DFT results

[DD-PBE0 on HSE06 geometries] h-BN in P63/mmc, C on N's site next to a vacancy of N, at the measured lattice, charge +1, spin 1/2, about Cs symmetry: N↑ − N↓ summed over all B atoms = 0.14 electrons, N↑ − N↓ summed over all C atoms = 0.60 electrons, N↑ − N↓ summed over all N atoms = 0.26 electrons